Relaxed structures from a DFT study of In on As's site near the interface of HfO2 on In-terminated InAs(001)

They can include metastable forms and reference structures, such as a clean host or a free molecule. Learned potentials proposed many of the starting structures, and made any amorphous part.

A periodic cell (As39H2Hf42In49O95), relaxed in HSE06:
227
Lattice="12.2171 0 0 0 12.2171 0 -0.5656 0.4822 28.2393" pbc="T T T"
In 12.105 2.741 0.222
In 5.239 2.57 0.436
In 8.304 6.816 0.407
In 9.298 12.014 0.503
In 2.657 6.519 0.787
In 7.319 4.24 0.883
In 2.609 11.98 0.853
As 10.464 7.804 1.59
As 1.129 4.638 1.763
As 4.478 8.039 1.823
As 7.34 10.858 1.811
As 10.491 1.609 1.918
As 1.02 10.344 2.005
As 4.098 1.259 2.314
In 8.74 3.273 3.152
In 8.998 9.287 3.206
In 2.685 3.194 3.348
In 11.779 6.182 3.253
In 12.01 12.221 3.382
In 2.803 9.231 3.534
In 5.624 6.58 3.634
In 5.953 12.226 3.598
As 10.358 4.616 4.835
As 1.248 1.619 4.915
As 7.482 1.66 4.919
As 4.318 4.675 4.855
As 1.226 7.587 4.862
As 7.519 7.808 4.894
As 10.409 10.769 4.901
As 4.368 10.719 5.052
In 2.817 0.13 6.43
In 5.903 3.155 6.395
In 11.928 3.154 6.391
In 8.953 6.169 6.408
In 11.985 9.218 6.36
In 8.93 12.303 6.448
In 2.759 6.161 6.45
In 5.929 9.228 6.526
As 10.469 1.609 7.949
As 4.329 1.683 7.934
As 7.366 4.726 7.936
As 4.337 7.685 7.944
As 10.467 7.718 7.924
As 1.315 10.744 7.896
As 1.232 4.667 7.981
As 7.456 10.769 8.023
In 8.959 3.207 9.386
In 5.849 12.336 9.418
In 12.005 12.256 9.414
In 2.811 3.195 9.487
In 5.855 6.226 9.51
In 11.991 6.272 9.514
In 8.991 9.201 9.524
In 2.854 9.257 9.463
As 7.425 1.674 10.838
As 1.259 1.619 10.923
As 4.279 4.777 11.039
As 10.398 4.762 10.982
As 10.626 10.66 11.004
As 4.405 10.766 10.974
As 7.396 7.728 11.057
As 1.317 7.802 11.06
In 8.938 12.234 12.198
In 5.973 3.268 12.342
In 11.928 3.17 12.391
In 2.823 12.32 12.382
In 8.921 6.249 12.625
In 5.954 9.32 12.608
In 2.787 6.318 12.654
In -0.019 9.335 12.776
As 4.472 1.651 13.684
As 10.226 1.665 13.727
As 7.706 10.788 13.948
As 1.242 4.584 14.016
As 7.328 4.677 14.131
As 10.57 7.657 14.171
As 4.295 7.939 14.182
As 1.517 11.036 14.241
In 5.997 12.36 15.129
In 3.099 3.186 15.237
In 11.84 0.429 15.299
In 8.552 2.748 15.477
In 11.545 5.569 15.508
In 5.603 6.094 15.498
In 9.427 9.46 15.702
In 3.253 9.72 15.952
O 11.094 10.796 16.015
O 10.115 4.153 16.094
O 3.936 4.91 16.08
O 5.139 10.837 16.239
O 6.682 1.705 16.43
O 2.744 1.752 16.62
O -0.132 1.98 16.782
H 8.243 9.315 16.937
O 9.425 1.753 17.16
O 1.604 9.284 17.307
O 5.654 6.352 17.643
O 10.931 8.372 17.576
O 11.806 5.402 17.679
O 8.455 6.575 17.661
Hf -0.243 10.131 17.722
Hf 10.734 3.251 17.803
O 4.158 9.064 17.817
Hf 1.473 1.707 18.029
Hf 3.902 5.325 18.09
Hf 5.684 10.396 18.194
Hf 5.855 1.841 18.263
O 4.729 3.398 18.338
O 0.827 11.959 18.285
Hf 10.261 6.75 18.503
O 7.548 11.422 18.486
O 4.929 12.32 18.512
O 2.317 3.958 18.572
O 10.138 10.923 18.566
O 2.326 6.577 18.679
Hf 9.093 0.522 18.757
Hf 7.108 6.853 18.999
O 6.931 8.922 18.988
O 9.758 4.612 19.122
Hf 2.608 8.708 19.091
O 7.57 2.057 19.244
O 0.137 3.12 19.166
Hf 0.805 5.2 19.423
O 10.053 2.146 19.614
O 2.631 1.323 19.677
O 0.506 9.644 19.654
Hf 8.657 10.001 19.707
O 2.945 10.624 19.762
O 9.035 7.81 19.869
O 11.779 6.89 19.964
O 7.271 5.13 20.103
O 4.387 5.167 20.068
Hf 3.503 3.258 20.242
O 4.368 7.967 20.219
Hf 8.477 3.533 20.291
O 5.384 10.511 20.266
O 5.073 1.926 20.449
Hf 1.257 11.527 20.387
Hf 4.273 12.173 20.483
O 11.781 0.353 20.567
O 9.039 11.887 20.666
O 2.173 4.975 20.985
Hf 11.563 2.419 21.07
O 1.858 7.89 21.103
Hf -0.039 8.462 21.248
O 10.246 9.583 21.193
O -0.256 4.566 21.348
Hf 3.495 6.568 21.447
O 6.899 7.367 21.507
Hf 5.647 8.971 21.535
O 7.703 9.82 21.698
O 1.262 2.556 21.802
O 2.674 12.205 21.828
O 9.733 3.311 21.937
O 6.988 3.334 22.042
Hf 8.89 8.04 22.023
Hf 10.565 11.569 22.038
O 5.826 12.401 21.973
O 8.885 5.941 22.087
O 0.42 10.473 22.135
O 3.752 2.962 22.293
Hf 6.927 5.357 22.341
O 5.029 5.688 22.549
Hf 5.527 2.018 22.632
O 10.882 7.51 22.622
O 11.154 1.236 22.662
Hf 1.45 4.51 22.85
Hf 10.596 5.164 22.753
O 4.225 8.147 22.807
Hf 2.322 1.48 23.221
O 2.778 5.904 23.349
O 5.642 10.135 23.288
Hf 7.145 11.508 23.299
O 9.002 12.357 23.305
O 0.117 5.682 23.766
Hf 9.794 2.025 23.911
O 8.691 8.205 24.008
O 10.813 10.663 23.962
O 4.103 1.113 24.101
O 11.076 3.577 24.071
O 6.68 1.13 24.212
O 0.957 0.44 24.257
O 1.842 3.188 24.284
Hf 0.702 10.626 24.319
O 6.847 5.426 24.366
Hf 4.579 6.191 24.483
O 9.898 5.816 24.628
Hf 4.258 9.336 24.579
O 0.438 8.61 24.657
O 2.716 10.627 24.74
O 8.365 3.13 24.831
Hf 10.656 7.885 24.781
O 7.878 10.617 25.047
O 5.787 7.907 25.083
O 3.254 7.702 25.318
O 10.597 1.033 25.472
O 4.155 4.63 25.564
Hf 11.62 4.845 25.66
Hf 7.497 8.646 25.724
Hf 9.74 11.294 25.693
Hf 8.371 5 25.849
O 5.065 10.592 26.04
Hf 3.974 12.413 26.029
Hf 7.057 2.041 26.052
O 1.387 5.371 26.118
Hf 1.383 7.398 26.079
O 9.986 9.224 26.134
Hf 0.335 1.023 26.224
Hf 2.506 3.688 26.233
O 11.58 6.851 26.208
O 0.004 11.145 26.208
O 2.39 1.435 26.295
O 0.243 3.13 26.526
O 8.2 6.903 26.541
O 8.198 0.665 26.729
O 5.225 1.593 26.811
O 10.108 4.434 26.932
O 7.304 3.791 27.105
H 2.853 6.669 27.466
O 6.88 8.987 27.634
O 0.965 8.443 27.73
O 10.004 11.242 27.722
O 3.519 11.593 27.866
In 11.458 9.721 28.014
O 2.847 3.726 28.113
O 0.348 1.165 28.207
In 5.211 10.222 28.201

A periodic cell (As39H2Hf42In49O95, charge -1, net moment 1 μB), relaxed in HSE06:
227
Lattice="12.2171 0 0 0 12.2171 0 -0.5656 0.4822 28.2393" pbc="T T T"
O 1.085 0.688 0.055
In 5.713 3.402 0.166
In 8.569 6.975 0.374
In 0.214 2.629 0.458
In 9.363 11.946 0.46
In 2.805 6.549 0.753
In 2.936 12.216 0.921
As 10.718 7.96 1.59
In 7.432 4.853 1.687
As 1.343 4.647 1.837
As 7.421 10.823 1.814
As 10.508 1.607 1.887
As 4.562 8.07 1.87
As 4.606 1.639 1.983
As 1.305 10.611 2.101
In 11.911 6.221 3.227
In 9.096 9.283 3.234
In 12.042 0.093 3.443
In 2.995 3.183 3.354
In 8.899 3.229 3.361
In 6.02 0.109 3.498
In 5.886 6.448 3.499
In 2.93 9.239 3.579
As 1.399 1.68 4.88
As 10.524 4.684 4.885
As 4.41 4.769 4.932
As 1.313 7.626 4.886
As 7.574 7.862 4.92
As 10.487 10.796 4.93
As 7.537 1.637 4.997
As 4.476 10.813 5.022
In 2.892 0.155 6.429
In -0.122 3.202 6.401
In 5.956 3.205 6.409
In 9.018 6.228 6.398
In 12.063 9.246 6.377
In 2.836 6.204 6.484
In 6.019 9.305 6.505
In 9.016 12.31 6.5
As 10.578 1.656 7.936
As 7.449 4.759 7.938
As 4.419 7.757 7.941
As 10.531 7.752 7.943
As 1.389 10.775 7.908
As 4.387 1.711 7.951
As 1.315 4.722 8.034
As 7.518 10.805 8.072
In 9.03 3.225 9.371
In -0.152 12.278 9.418
In 5.892 12.366 9.439
In 2.871 3.212 9.509
In -0.19 6.297 9.539
In 5.913 6.258 9.491
In 9.042 9.215 9.544
In 2.913 9.279 9.475
As 7.477 1.709 10.837
As 1.301 1.641 10.94
As 4.333 4.812 11.039
As 10.429 4.781 10.995
As 10.673 10.687 11.013
As 4.442 10.794 10.996
As 7.433 7.745 11.072
As 1.359 7.828 11.071
In 8.963 12.246 12.197
In 6.011 3.29 12.34
In 11.945 3.176 12.396
In 2.847 12.331 12.4
In 8.937 6.251 12.636
In 5.976 9.328 12.618
In 2.813 6.324 12.656
In 0.001 9.34 12.784
As 4.505 1.666 13.681
As 10.228 1.682 13.734
As 7.73 10.798 13.947
As 1.252 4.589 14.016
As 7.339 4.685 14.15
As 10.586 7.653 14.178
As 4.302 7.951 14.184
As 1.513 11.054 14.25
In 6.006 12.352 15.128
In 3.093 3.166 15.231
In 11.817 0.426 15.308
In 8.529 2.728 15.492
In 11.535 5.542 15.506
In 5.587 6.091 15.495
In 9.417 9.435 15.713
In 3.222 9.724 15.944
O 11.066 10.798 16.02
O 10.09 4.138 16.098
O 3.91 4.909 16.052
O 5.134 10.821 16.214
O 6.672 1.696 16.438
O 2.683 1.724 16.59
O -0.171 1.982 16.783
H 8.199 9.31 16.919
O 9.397 1.729 17.178
O 1.553 9.272 17.298
O 5.602 6.345 17.632
O 8.418 6.552 17.633
O 10.882 8.368 17.558
O 11.773 5.387 17.671
Hf -0.281 10.126 17.727
Hf 10.694 3.24 17.814
O 4.105 9.072 17.801
Hf 1.432 1.702 18.021
Hf 3.846 5.306 18.064
Hf 5.656 10.38 18.173
Hf 5.822 1.833 18.271
O 4.677 3.378 18.292
O 0.77 11.953 18.288
O 2.259 3.94 18.541
Hf 10.221 6.732 18.48
O 7.512 11.412 18.506
O 4.89 12.305 18.484
O 10.097 10.913 18.583
O 2.272 6.558 18.677
Hf 9.057 0.513 18.789
Hf 7.068 6.826 18.977
O 6.889 8.903 18.968
O 9.73 4.605 19.122
Hf 2.553 8.693 19.079
O 0.091 3.106 19.183
O 7.539 2.043 19.256
Hf 0.749 5.18 19.431
O 10.012 2.14 19.627
O 2.59 1.323 19.66
O 0.444 9.622 19.659
Hf 8.616 9.979 19.702
O 2.872 10.612 19.744
O 8.998 7.797 19.832
O 4.33 5.141 20.031
O 7.216 5.091 20.044
O 11.73 6.875 19.951
Hf 3.451 3.239 20.225
O 4.295 7.943 20.181
O 5.305 10.473 20.227
Hf 8.448 3.524 20.307
O 5.028 1.912 20.405
Hf 1.189 11.501 20.402
Hf 4.206 12.149 20.447
O 11.715 12.543 20.572
O 8.987 11.861 20.708
O 2.114 4.927 20.975
Hf 11.513 2.401 21.093
O 1.801 7.872 21.096
O 10.193 9.552 21.213
Hf -0.096 8.432 21.256
O -0.315 4.56 21.376
Hf 3.429 6.531 21.409
O 6.842 7.321 21.429
Hf 5.588 8.929 21.488
O 7.642 9.78 21.659
O 1.199 2.539 21.817
O 2.606 12.192 21.804
O 5.771 12.361 21.885
O 6.94 3.313 21.994
O 9.703 3.271 21.96
O 8.837 5.873 22.022
Hf 8.843 7.973 21.985
O 0.364 10.447 22.148
Hf 10.54 11.536 22.076
O 3.703 2.92 22.258
Hf 6.855 5.326 22.296
O 4.947 5.617 22.486
Hf 5.484 1.972 22.58
O 10.822 7.465 22.623
O 11.13 1.2 22.681
Hf 10.522 5.118 22.802
O 4.206 8.067 22.77
Hf 1.368 4.499 22.868
Hf 2.284 1.468 23.223
O 5.569 10.109 23.225
Hf 7.12 11.44 23.166
O 2.699 5.896 23.304
O 9 12.284 23.372
O 0.04 5.65 23.829
O 8.571 8.124 23.931
O 4.07 1.061 24.039
Hf 9.812 1.961 23.991
O 10.815 10.663 24.035
O 6.673 1.081 24.067
O 11.049 3.537 24.126
O 0.94 0.42 24.302
O 1.824 3.181 24.283
O 6.751 5.403 24.297
Hf 4.519 6.167 24.418
Hf 0.689 10.593 24.366
O 9.784 5.785 24.625
Hf 4.225 9.271 24.55
O 0.338 8.588 24.688
O 2.71 10.605 24.677
O 8.339 3.059 24.815
Hf 10.543 7.836 24.791
O 7.737 10.593 24.954
O 5.709 7.846 25.068
O 3.147 7.669 25.249
O 10.629 0.949 25.514
O 4.074 4.622 25.501
Hf 11.471 4.814 25.75
Hf 7.445 8.62 25.688
Hf 9.593 11.228 25.668
Hf 6.996 1.862 25.942
Hf 8.188 4.912 25.866
O 9.677 9.168 26.014
O 5.002 10.455 26.035
Hf 3.891 12.282 25.971
Hf 1.304 7.355 26.08
Hf 2.463 3.675 26.245
O 1.283 5.333 26.205
O 11.476 6.838 26.241
Hf 0.354 0.982 26.283
O 2.39 1.453 26.298
O 0.233 11.106 26.325
O 8.07 6.839 26.531
O 5.265 1.27 26.635
O 0.177 3.105 26.619
O 8.228 0.541 26.672
O 6.864 3.669 26.875
O 9.88 4.428 26.882
H 2.909 6.651 27.408
O 6.954 9.042 27.609
O 1.021 8.426 27.736
O 10.117 11.201 27.67
O 3.523 11.539 27.857
O 3.144 3.828 28.028
In -0.395 10.001 28.201
In 5.228 10.198 28.203

A periodic cell (As39H2Hf42In49O95, charge -2), relaxed in HSE06:
227
Lattice="12.2171 0 0 0 12.2171 0 -0.5656 0.4822 28.2393" pbc="T T T"
O 1.134 0.683 0.049
In 5.72 3.404 0.208
In 8.597 6.897 0.358
In 0.279 2.622 0.483
In 9.368 11.942 0.471
In 2.822 6.598 0.775
In 2.949 12.195 0.966
As 10.7 7.965 1.607
In 7.452 4.835 1.696
As 7.417 10.83 1.816
As 10.568 1.572 1.877
As 1.367 4.666 1.851
As 4.569 8.094 1.917
As 4.588 1.65 2.024
As 1.298 10.603 2.128
In 11.91 6.23 3.235
In 8.948 3.214 3.264
In 9.058 9.266 3.259
In 2.995 3.205 3.41
In 5.948 6.301 3.392
In 6.029 0.124 3.515
In 12.047 0.076 3.463
In 2.938 9.249 3.591
As 1.379 1.687 4.901
As 10.504 4.689 4.875
As 1.306 7.642 4.901
As 7.5 7.853 4.908
As 10.463 10.799 4.939
As 7.555 1.679 4.978
As 4.376 4.812 4.977
As 4.472 10.835 5.04
In 2.886 0.173 6.439
In 5.94 3.227 6.386
In 12.071 3.224 6.401
In 8.987 6.255 6.363
In 12.044 9.256 6.378
In 8.991 0.113 6.493
In 2.802 6.207 6.511
In 6.017 9.312 6.504
As 10.564 1.664 7.939
As 7.443 4.77 7.93
As 4.404 7.771 7.948
As 10.51 7.755 7.94
As 1.378 10.784 7.913
As 4.388 1.728 7.956
As 1.281 4.729 8.061
As 7.504 10.822 8.08
In 5.881 0.162 9.443
In 9.016 3.238 9.364
In -0.163 12.289 9.415
In 2.863 3.223 9.506
In 5.905 6.266 9.479
In 11.998 6.309 9.547
In 9.03 9.227 9.536
In 2.904 9.288 9.476
As 7.469 1.722 10.841
As 1.294 1.648 10.942
As 4.328 4.821 11.04
As 10.411 4.786 11.006
As 10.665 10.693 11.013
As 4.433 10.803 11.002
As 1.347 7.836 11.074
As 7.425 7.752 11.07
In 8.957 12.255 12.19
In 6.005 3.301 12.342
In 11.938 3.184 12.394
In 2.839 12.34 12.402
In 8.924 6.259 12.638
In 5.968 9.333 12.612
In 2.805 6.33 12.65
In -0.007 9.349 12.782
As 4.499 1.673 13.683
As 10.225 1.683 13.735
As 7.722 10.807 13.942
As 1.246 4.596 14.017
As 7.334 4.691 14.158
As 10.58 7.659 14.179
As 4.297 7.954 14.184
As 1.511 11.057 14.253
In 5.998 12.357 15.127
In 3.085 3.17 15.231
In 11.816 0.426 15.305
In 8.526 2.728 15.491
In 11.529 5.548 15.506
In 5.581 6.095 15.495
In 9.407 9.449 15.698
In 3.22 9.724 15.944
O 11.063 10.798 16.019
O 10.089 4.138 16.097
O 3.905 4.912 16.053
O 5.132 10.823 16.215
O 6.671 1.696 16.44
O 2.68 1.724 16.588
O -0.172 1.98 16.782
H 8.204 9.307 16.919
O 9.396 1.729 17.177
O 1.553 9.269 17.296
O 5.602 6.346 17.633
O 8.42 6.55 17.631
O 10.889 8.363 17.559
O 11.775 5.385 17.67
Hf -0.282 10.122 17.726
Hf 10.695 3.238 17.812
O 4.105 9.071 17.8
Hf 1.431 1.696 18.02
Hf 3.846 5.304 18.065
Hf 5.655 10.38 18.173
Hf 5.823 1.832 18.274
O 4.678 3.376 18.289
O 0.773 11.949 18.284
O 2.261 3.94 18.54
Hf 10.223 6.732 18.48
O 7.512 11.412 18.503
O 4.891 12.304 18.484
O 10.098 10.91 18.579
O 2.274 6.558 18.676
Hf 9.059 0.51 18.789
Hf 7.071 6.826 18.976
O 6.891 8.903 18.961
O 9.733 4.604 19.119
Hf 2.553 8.692 19.079
O 0.094 3.102 19.178
O 7.541 2.041 19.256
Hf 0.749 5.177 19.431
O 10.015 2.138 19.624
O 2.595 1.322 19.656
O 0.445 9.618 19.656
Hf 8.617 9.976 19.702
O 2.873 10.612 19.741
O 8.999 7.798 19.826
O 4.333 5.137 20.029
O 7.219 5.089 20.035
O 11.732 6.873 19.951
Hf 3.45 3.236 20.227
O 4.298 7.943 20.179
O 5.305 10.47 20.225
Hf 8.451 3.522 20.307
O 5.03 1.91 20.403
Hf 1.19 11.495 20.406
Hf 4.207 12.147 20.448
O 11.72 12.54 20.565
O 8.992 11.86 20.702
O 2.118 4.926 20.971
Hf 11.519 2.399 21.091
O 1.804 7.872 21.093
O 10.195 9.55 21.21
Hf -0.094 8.432 21.26
O -0.308 4.556 21.365
Hf 3.432 6.529 21.407
O 6.845 7.321 21.423
Hf 5.59 8.928 21.491
O 7.643 9.78 21.654
O 1.207 2.533 21.813
O 2.608 12.191 21.802
O 5.776 12.357 21.881
O 6.943 3.312 21.987
O 9.711 3.271 21.953
O 8.84 5.871 22.012
Hf 8.846 7.972 21.986
O 0.366 10.441 22.144
Hf 10.543 11.535 22.076
O 3.708 2.922 22.256
Hf 6.858 5.324 22.294
O 4.952 5.619 22.478
Hf 5.486 1.967 22.581
O 10.824 7.463 22.621
O 11.136 1.197 22.673
Hf 10.528 5.116 22.796
O 4.208 8.066 22.768
Hf 1.373 4.496 22.863
Hf 2.29 1.463 23.234
O 5.572 10.107 23.229
Hf 7.124 11.44 23.175
O 2.703 5.895 23.296
O 9.003 12.289 23.359
O 0.046 5.648 23.819
O 8.572 8.131 23.924
O 4.081 1.055 24.029
Hf 9.826 1.956 23.995
O 10.818 10.672 24.031
O 6.678 1.077 24.061
O 11.068 3.53 24.112
O 1.826 3.181 24.277
O 6.751 5.399 24.287
O 0.937 12.629 24.293
Hf 4.522 6.166 24.413
Hf 0.686 10.587 24.381
O 9.793 5.775 24.609
Hf 4.226 9.266 24.558
O 0.33 8.581 24.693
O 2.712 10.601 24.68
O 8.348 3.054 24.793
Hf 10.534 7.824 24.798
O 7.743 10.599 24.958
O 5.712 7.84 25.067
O 3.143 7.665 25.247
O 10.642 0.947 25.515
O 4.076 4.62 25.485
Hf 11.479 4.802 25.745
Hf 7.443 8.624 25.703
Hf 9.603 11.229 25.68
Hf 7.007 1.858 25.939
Hf 8.19 4.901 25.862
O 9.682 9.171 26.011
O 5 10.432 26.05
Hf 3.899 12.268 25.987
Hf 1.302 7.351 26.093
Hf 2.474 3.672 26.242
O 1.29 5.329 26.201
O 11.477 6.824 26.242
Hf 0.371 0.979 26.287
O 2.401 1.451 26.259
O 0.232 11.104 26.326
O 8.111 6.845 26.482
O 5.282 1.25 26.628
O 0.188 3.1 26.622
O 8.247 0.543 26.672
O 6.871 3.659 26.842
O 9.884 4.416 26.859
H 2.891 6.658 27.421
O 6.951 9.005 27.619
O 1.01 8.434 27.737
O 10.122 11.196 27.675
O 3.523 11.55 27.863
O 3.158 3.806 28.019
In -0.406 9.993 28.236
In 5.212 10.156 28.235

A periodic cell (As39H2Hf42In49O95), relaxed in HSE06:
227
Lattice="12.2171 0 0 0 12.2171 0 -0.5656 0.4822 28.2393" pbc="T T T"
In 5.977 3.717 0.208
In 11.77 3.185 0.318
In 9.324 11.833 0.545
In 2.692 6.735 0.816
In 2.961 12.196 0.928
As 1.23 4.733 1.774
As 10.564 1.493 1.863
As 4.585 1.769 1.88
In 7.727 5.086 1.937
As 4.585 8.104 1.869
As 7.339 10.806 1.876
As 9.748 7.046 2.058
As 1.371 10.602 2.29
In 8.969 3.109 3.344
In 2.892 3.188 3.305
In 11.911 6.1 3.41
In 8.754 9.136 3.419
In 12.053 0.081 3.526
In 5.89 0.189 3.487
In 5.887 6.368 3.455
In 3.029 9.196 3.669
As 1.346 1.72 4.921
As 4.301 4.778 4.894
As 1.268 7.66 4.913
As 10.386 10.731 4.859
As 7.481 1.645 4.981
As 10.456 4.607 5.009
As 7.313 7.819 5.143
As 4.454 10.866 5.088
In 5.876 3.232 6.372
In 11.983 9.267 6.389
In 2.831 0.181 6.465
In 12.049 3.187 6.512
In 2.768 6.18 6.492
In 8.933 6.218 6.452
In 8.945 12.272 6.463
In 5.908 9.366 6.67
As 10.503 1.599 7.945
As 1.325 10.781 7.915
As 4.355 1.727 7.96
As 7.37 4.73 7.96
As 4.309 7.745 7.989
As 10.482 7.749 7.954
As 1.281 4.724 8.088
As 7.492 10.842 8.138
In 8.973 3.199 9.371
In 12.009 12.265 9.442
In 5.851 0.182 9.473
In 2.851 3.213 9.537
In 5.857 6.258 9.501
In 2.828 9.278 9.505
In 11.978 6.304 9.56
In 9.01 9.214 9.567
As 1.267 1.633 10.938
As 7.446 1.71 10.876
As 10.386 4.762 10.988
As 10.645 10.669 11.043
As 4.403 10.787 10.99
As 4.305 4.811 11.066
As 7.397 7.735 11.072
As 1.302 7.824 11.103
In 8.945 12.243 12.207
In 11.921 3.175 12.388
In 5.993 3.304 12.362
In 2.819 12.328 12.393
In 8.916 6.248 12.628
In 5.94 9.319 12.606
In 2.781 6.323 12.661
In -0.027 9.338 12.818
As 4.484 1.66 13.668
As 10.22 1.674 13.736
As 7.685 10.798 13.942
As 1.235 4.581 14.011
As 7.328 4.695 14.16
As 10.555 7.648 14.184
As 4.284 7.94 14.184
As 1.513 11.047 14.253
In 5.976 12.359 15.129
In 3.083 3.162 15.214
In 11.822 0.413 15.292
In 8.53 2.745 15.475
In 11.532 5.546 15.494
In 5.572 6.087 15.495
In 9.374 9.473 15.658
In 3.229 9.713 15.934
O 11.073 10.769 15.986
O 10.099 4.14 16.097
O 3.912 4.886 16.067
O 5.12 10.826 16.227
O 6.662 1.689 16.441
O 2.717 1.724 16.593
O -0.158 1.961 16.783
H 8.269 9.289 16.964
O 9.399 1.741 17.153
O 1.577 9.243 17.286
O 5.612 6.318 17.639
O 8.429 6.522 17.624
O 10.923 8.337 17.578
O 11.791 5.36 17.669
Hf -0.269 10.095 17.69
Hf 10.712 3.228 17.8
O 4.125 9.049 17.797
Hf 1.455 1.686 18.007
Hf 3.871 5.27 18.076
Hf 5.656 10.37 18.173
Hf 5.828 1.81 18.267
O 4.684 3.349 18.327
O 0.814 11.928 18.257
O 7.521 11.393 18.447
Hf 10.236 6.702 18.461
O 10.117 10.906 18.522
O 4.898 12.29 18.512
O 2.279 3.908 18.56
Hf 9.063 0.498 18.734
O 2.302 6.529 18.689
O 6.899 8.883 18.948
Hf 7.084 6.808 18.967
O 9.741 4.581 19.127
Hf 2.577 8.678 19.064
O 0.107 3.088 19.177
O 7.544 2.023 19.252
Hf 0.772 5.16 19.419
O 10.023 2.115 19.616
O 0.476 9.621 19.632
Hf 8.64 9.956 19.634
O 2.586 1.272 19.669
O 9.007 7.763 19.813
O 2.914 10.582 19.766
O 11.745 6.845 19.943
O 4.346 5.105 20.058
O 7.234 5.073 20.058
O 4.336 7.922 20.18
O 5.354 10.469 20.25
Hf 3.45 3.214 20.254
Hf 8.462 3.493 20.295
Hf 1.229 11.514 20.347
O 5.03 1.892 20.453
Hf 4.237 12.13 20.478
O 11.733 12.536 20.517
O 8.998 11.824 20.617
O 2.127 4.916 20.981
Hf 11.553 2.367 21.068
O 1.821 7.862 21.072
O 10.223 9.529 21.14
Hf -0.078 8.417 21.202
O -0.29 4.529 21.375
Hf 3.443 6.524 21.389
O 6.877 7.315 21.433
Hf 5.62 8.918 21.495
O 7.685 9.768 21.643
O 1.261 2.535 21.79
O 2.625 12.183 21.823
Hf 8.873 7.976 21.942
O 9.729 3.229 21.961
O 6.972 3.298 22.017
O 8.866 5.858 22.024
Hf 10.526 11.532 21.986
O 5.767 12.345 21.956
O 0.369 10.452 22.112
O 3.73 2.931 22.311
Hf 6.885 5.32 22.281
O 4.987 5.663 22.501
Hf 5.513 1.969 22.624
O 10.845 7.443 22.593
O 11.228 1.16 22.671
Hf 10.55 5.092 22.77
O 4.185 8.095 22.761
Hf 1.392 4.47 22.869
Hf 2.324 1.47 23.218
Hf 7.169 11.437 23.192
O 8.989 12.38 23.167
O 2.704 5.89 23.286
O 5.658 10.042 23.281
O 0.06 5.655 23.81
Hf 9.807 1.962 23.882
O 8.629 8.114 23.912
O 10.712 10.612 23.913
O 4.093 1.048 24.079
O 6.738 1.1 24.125
O 11.118 3.509 24.093
Hf 0.625 10.569 24.244
O 1.776 3.159 24.336
O 6.872 5.398 24.299
O 1.036 12.61 24.34
Hf 4.468 6.177 24.399
Hf 4.179 9.277 24.533
O 9.846 5.732 24.639
Hf 10.586 7.766 24.734
O 0.329 8.572 24.651
O 2.609 10.503 24.694
O 8.465 3.069 24.896
O 7.918 10.596 24.898
O 5.649 7.812 25.092
O 3.121 7.651 25.247
O 10.616 0.96 25.446
O 4.141 4.551 25.384
Hf 7.402 8.594 25.552
Hf 11.599 4.783 25.681
Hf 9.771 11.216 25.712
Hf 8.204 5.005 25.85
Hf 7.135 1.85 25.999
O 4.993 10.467 26
Hf 3.958 12.345 26.02
Hf 1.299 7.408 26.117
O 9.751 9.077 26.06
O -0.199 11.079 26.076
Hf 0.383 1.11 26.175
O 1.344 5.332 26.171
O 11.518 6.804 26.229
Hf 2.592 3.712 26.302
O 2.471 1.556 26.38
O 8.112 6.916 26.488
O 8.368 0.488 26.739
O 5.399 1.221 26.67
O 0.156 3.08 26.773
O 6.955 3.692 26.879
O 10.028 4.489 26.989
O 7.184 9.322 27.432
H 2.752 6.746 27.464
O 0.978 8.617 27.7
O 10.014 10.815 27.899
O 3.556 11.533 27.866
O 3.413 4.097 27.982
O 0.579 12.653 27.99
In 9.098 8.692 28.058
In 0.004 10.508 28.123
In 5.291 10.207 28.164
